At the r²SCAN with HSE06 band edges level, interstitial Mo in B-Ta2O5 (C2/c) shows an ε(+/0) − E$_{v}$ of 3.63 eV and an E$_{c}$ − ε(+/0) of 1.07 eV.